First-principles data

Q: What does LAK on r2SCAN geometries give for 3C-SiC (F-43m) with Pb on 6.25% of the Si sites (3.0×10²¹ cm⁻³) (periodic array of neutral dopants, at the undoped r2SCAN lattice, no spin-orbit coupling) (remark: the same calculation in HSE06 missed its lab check)?
A: The calculated dopant-induced band-gap change ΔEg between host-derived band edges is 0.012 eV.

Task: estimate the HSE06 on r2SCAN geometries result for an O atom (bonded to 2 Ga and 2 Zn at 1.88 to 2.13 Å) in amorphous In-Ga-Zn oxide (In:Ga:Zn = 1:3:6) (defect-free, quenched sample 6) (remark: such values missed their lab check; a learned potential made the glass).
Answer: ¹⁷O quadrupolar coupling constant C_Q -4.22 MHz

Q: What does ωB97M-V/SMD//B3LYP-D4 give for the first transition state in the aqueous oxidation of the Si-Si bond of Si(SiH3)(OH)2-SiH3 (a cluster model of silicon) by H2O2 (6 further explicit waters, etchant at 1 mol/L, multistep oxidation; at this point: Si-O forms and H transfer)?
A: The Wiberg bond index of the Si–Si bond to the leaving group is 0.90, the IAO charge on the central Si atom is 1.08 e, the q_IAO(leaving Si) is 0.29 e and the Si-O WBO (bond being formed) is 0.32.

Q: What does r2SCAN-D4/SMD//B3LYP-D4 give for the aqueous oxidation of the Si-Ge bond of SiH2-Ge on an edge of a ten-atom cage cut from silicon and capped with H, as on a (100) face, with Si elsewhere (a cluster model of SiGe) by H2O2 (3 further explicit waters, etchant at 1 mol/L, multistep oxidation) (remark: this method missed its lab check)?
A: The ΔGRC relative to isolated reactants (T = 25 °C) is 27.5 kJ/mol, the Gibbs energy of the addition intermediate at 25 °C measured from the isolated reactants is 83.8 kJ/mol, the ΔG of the second saddle point relative to separated reactants, Ge-O bond formation, Si-Ge and O-O bond rupture, 2 H transfers, 25 °C is 84.0 kJ/mol and the G(product complex) − G(separated reactants) at 25 °C is -368.6 kJ/mol.

Q: What does HSE06 on r2SCAN+rVV10 geometries give for the tetragonal polymorph of ZrO2 (P42/nmc) (film constrained in plane to the (101) net of the polar phase, biaxially strained by -1%, in its own energetically favored orientation) (remark: not checked against measurements)?
A: The energy of the highest filled state with respect to the polar Pca2_1 film's, with the anions as the alignment reference is -0.16 eV and the CBM position referenced to the CBM of the polar Pca21 film, using anion alignment is 0.06 eV.

Task: estimate the r2SCAN+rVV10 result for wurtzite AlN alloyed with Zn and Sn at 25% and 25% of the cation sites, respectively (zero pressure, single Al24Zn12Sn12N48 SQS realization, uniform (no nucleation or domain walls) switching through the layered hexagonal structure).
Answer: mean anion shift relative to the cation sublattice 1.265 Å and effective charge per anion over the polarization reversal path -2.96 e

Q: What does LDA give for polar orthorhombic (Pca21) Hf0.5Zr0.5O2 with Ca on 6.25% of the cation sites and compensating vacancies on 3.12% of the O sites (film constrained in plane to the (111) net of the polar phase, biaxially strained by -2%, own lowest-energy orientation, alloy modeled by one Hf15Zr15Ca2O62 SQS) (remark: not checked against measurements)?
A: The calculated E_gap (counting any defect levels) is 3.5 eV.

Task: estimate the PBE0-D3(BJ) on r2SCAN+rVV10 geometries result for the reaction Ga-O + HBr → Ga-Br + H-O of one molecule with one Ga-O bond in vitreous Ga2O3 (single typical site: bond length 1.84 Å, Ga under attack with 4 O neighbors, departing O with 3 Ga neighbors and angles to the bond of 114° and 114°) (remark: a learned potential made the glass; the molecule falls apart with no barrier; the attacked bond doesn't fully break).
Answer: calculated Γ–Γ gap of the periodic cell in the product configuration 3.94 eV

Task: estimate the rev-vdW-DF2 result for CHC adsorbed on Ni-terminated δ-Ni2Si(100) (axes b < a < c) precovered with 15.3 Si per nm² (1.05 nm² cell).
Answer: q_ads (Bader) -1.97 e, adsorbate-induced work function change -0.08 eV and ω_max of the adsorbate (harmonic) 2995 cm^-1

Q: What does LAK on r2SCAN geometries give for an In atom (bonded to 5 O; 2.80 Å from the defect) at an O vacancy holding one H (charge +1; as H on metal; the missing O was bonded to 1 In and 2 Zn; nearest metals Zn at 1.9 Å, Zn at 1.9 Å, In at 2.8 Å, Ga at 3.2 Å and Ga at 3.4 Å) in amorphous multicomponent oxide with In, Ga and Zn cations in a mole ratio of 1:1:2 (remark: such values missed their lab check, which had only other elements; a learned potential made the glass)?
A: The C_Q(¹¹⁵In) is -417 MHz.

Q: What does rev-vdW-DF2 give for SiH2Cl2 adsorbed on Si-terminated tetragonal WSi2(112) precovered with 18.5 W per nm² (1.24 nm² cell) (remark: the surface itself rearranges; an adsorbed state may be short-lived; it may split as it lands; the layer is metastable)?
A: The minimum bond length from adsorbed-species chlorine to surface tungsten is 2.53 Å, the minimum bond length from adsorbed-species silicon to surface tungsten is 2.45 Å, the minimum bond length from adsorbed-species hydrogen to surface tungsten is 1.82 Å, the maximum Cl-Si bond length within the adsorbate is 2.30 Å and the maximum Si-H bond length within the adsorbate is 1.83 Å.

Task: estimate the PBEsol on rescaled r2SCAN geometries result for an unsupported (100) film with a thickness of 0.44 nm, made of OsSi (Pm-3m) (3-atomic-layer slab with two Si-terminated surfaces).
Answer: g(EF), electronic density of states per atom at the Fermi level 0.403 states/(eV atom)